## monoclinic Pd₄AuAgSn₄ (Pm)
WC results
theoretical VBM–CBM gap: 0.00 eV

## MnSiAl2 (I4/mmm)
GGA-PBEsol results
density of states N(E) averaged over approximately E_F ± 0.2 eV: 0.524 states/eV per atom
Fermi-surface average of v_F: 4.604 10⁵ m/s
near-E_F spin polarization: -3.72 %
highest spin magnetic moment among all atomic sites: 2.182 Bohr magnetons
MCA energy (positive for easy-axis anisotropy): -0.118 meV per atom
volumetric magnetocrystalline anisotropy K_mc (positive for easy axis, negative for easy plane): -1.424 MJ/m³

## tetragonal ordered CdGe₀.₅Si₀.₅N₂ (I4̄)
r2SCAN meta-GGA results
reciprocal of the direction-averaged inverse hole effective mass: 1.097 m_0

## tetragonal Mg₂Zr₂Mn (I4/mmm), -3% uniaxial strain along [110]
r2SCAN meta-GGA results
a-axis length: 3.120 Å
D_calc: 4.682 g/cm³
mean nearest-neighbour distance: 2.839 Å
shortest Zr–X distance (X in the first shell): 2.652 Å
longest Zr bond length in the first coordination shell: 2.758 Å

## monoclinic PrVOSe₂ (C2/m), -1.5% biaxial strain in the (001) plane
PET-OMat-S (machine-learned potential) results
volume per atom: 19.0 Å^3/atom

## hexagonal La₆CoSn₂ (P6̄2m)
HSE06 hybrid DFT results
volume per atom: 30.9 Å^3/atom

## monoclinic Fe₂Pt₆CuAg (Cm)
EAM (force field) results
G_H: 60.58 GPa
E_Hill: 166.9 GPa
ν (Hill average): 0.377
longitudinal wave velocity of the polycrystalline aggregate: 4.189 km s⁻¹
isotropic aggregate V_S: 1.860 km s⁻¹
Debye temperature derived from elastic moduli: 260.6 K

## monoclinic ReMo₃SSe₇ (Pm)
TM results
density of states N(E) averaged over approximately E_F ± 0.4 eV: 0.241 states/eV per atom

## tetragonal AgAu₅P (P4/mmm)
r2SCAN meta-GGA results
E_f: 0.08 eV per atom

## tetragonal YCu₂AlGa (I4mm), at 10 GPa
GGA-PBEsol results
volume per atom: 15.5 Å^3/atom

## trigonal In₂AlN₂As (P3m1), +1% biaxial strain in the (0001) plane
r2SCAN meta-GGA results
a-axis length: 3.684 Å
c: 18.12 Å
D_calc: 5.608 g/cm³
mean nearest-neighbour distance: 2.123 Å
shortest As–X distance (X in the first shell): 2.352 Å
longest As bond length in the first coordination shell: 2.674 Å

## cubic NiMgAs (F4̄3m), on the lattice of NiZnAs
HSE06 hybrid DFT results
net magnetization: 0.00 μB/atom